Co8Ge3Si5 in R3, Ni_Co (site 3 of 4), 1 in 16
functional: HSE06
calculated gap between filled and empty levels: 0.000 eV